Calculations on neutral antisite iridium on the platinum sublattice (Ir_Pt) (next to 6 Ir, 2 Pt and 4 Ti) in Pt₃Ir₃Ti₂ (Pmmm, no. 47) (32-atom simulation cell) with r2SCAN yield a mean outward shift of the defect site's first shell of neighbours of -0.017 Å and a largest shift of a host atom of 0.033 Å.

With r2SCAN, we obtain for neutral antisite manganese on the magnesium sublattice (Mn_Mg) (next to 2 Ga and 10 Mg) in GaMnMg₁₄ (P-6m2, no. 187) (48-atom simulation cell) a mean outward shift of the defect site's first shell of neighbours of -0.060 Å and a largest shift of a host atom of 0.086 Å.

With r2SCAN, we obtain for a neutral vacant manganese site (Va_Mn) (4-fold site) in cubic quadruple perovskite CdMn₇O₁₂ (40-atom simulation cell) a mean outward shift of the defect site's first shell of neighbours of 0.178 Å and a largest shift of a host atom of 0.277 Å.

Calculations on neutral antisite aluminum on the arsenic sublattice (Al_As) (next to 2 Al and 2 In) in AlIn₂AsSb₂ (Pm, no. 6) (24-atom simulation cell) with r2SCAN yield a mean outward shift of the defect site's first shell of neighbours of 0.007 Å and a largest shift of a host atom of 0.147 Å.

Calculations on a neutral vacant zirconium site (Va_Zr) (8-fold site) in Zr₂Sb (I4/mmm, no. 139) (30-atom simulation cell) with r2SCAN yield a mean outward shift of the defect site's first shell of neighbours of -0.122 Å and a largest shift of a host atom of 0.246 Å.

Calculations on a neutral vacant rhodium site (Va_Rh) in Rh₂PtCdO₆ (Cmmm, no. 65) (30-atom simulation cell) with r2SCAN yield a mean outward shift of the defect site's first shell of neighbours of 0.269 Å and a largest shift of a host atom of 0.478 Å.

With HSE06, we obtain for a neutral vacant sulfur site (Va_S) (site 2 of 2) in Cd₅S₃Se₂ (Imm2, no. 44) (30-atom simulation cell) a mean outward shift of the defect site's first shell of neighbours of -0.243 Å and a largest shift of a host atom of 0.558 Å.

With r2SCAN, we obtain for neutral antisite rhodium on the germanium sublattice (Rh_Ge) (5-fold site) in AlRh₄La₂Ge₃ (P-4m2, no. 115) (30-atom simulation cell) a mean outward shift of the defect site's first shell of neighbours of 0.056 Å and a largest shift of a host atom of 0.387 Å.

Calculations on a neutral La-on-Ba antisite in BaLa2Se3 (P-3m1) (24-atom cell) with r2SCAN yield a mean outward shift of the defect site's first shell of neighbours of -0.114 Å and a largest shift of a host atom of 0.114 Å.

With PBEsol, we obtain for a neutral Fe-on-Al antisite (next to 6 Co and 2 Fe) in FeCo5Al6 (Cmmm) (36-atom cell) a mean outward shift of the defect site's first shell of neighbours of -0.021 Å and a largest shift of a host atom of 0.039 Å.

Calculations on neutral antisite cesium on the rubidium sublattice (Cs_Rb) in K₂RbCsOI₂ (I4mm, no. 107) (35-atom simulation cell) with r2SCAN yield a mean outward shift of the defect site's first shell of neighbours of 0.001 Å and a largest shift of a host atom of 0.115 Å.

With r2SCAN, we obtain for neutral antisite scandium on the zinc sublattice (Sc_Zn) in Zn₆HfSc₂ (P6/mmm, no. 191) (27-atom simulation cell) a mean outward shift of the defect site's first shell of neighbours of 0.090 Å and a largest shift of a host atom of 0.219 Å.

Calculations on neutral antisite scandium on the strontium sublattice (Sc_Sr) (site 2 of 2) in In₁₂ScSr₃ (P4/mmm, no. 123) (32-atom simulation cell) with r2SCAN yield a mean outward shift of the defect site's first shell of neighbours of -0.112 Å and a largest shift of a host atom of 0.238 Å.

With r2SCAN+D3(BJ), we obtain for a neutral vacant selenium site (Va_Se) (site 2 of 4) in Hf₄SSe₄Te₃ (P1, no. 1) (24-atom simulation cell) a mean outward shift of the defect site's first shell of neighbours of 0.004 Å and a largest shift of a host atom of 0.048 Å.

Calculations on neutral antisite selenium on the tellurium sublattice (Se_Te) (next to 3 W) in MoW₃Se₅Te₃ (P1, no. 1) (24-atom simulation cell) with r2SCAN+rVV10 yield a mean outward shift of the defect site's first shell of neighbours of -0.043 Å and a largest shift of a host atom of 0.057 Å.

With r2SCAN, we obtain for a neutral vacant silver site (Va_Ag) (next to 6 Ag, 4 Au and 2 Pt) in Ag₂AuPt (Pmm2, no. 25) (32-atom simulation cell) a mean outward shift of the defect site's first shell of neighbours of -0.042 Å and a largest shift of a host atom of 0.073 Å.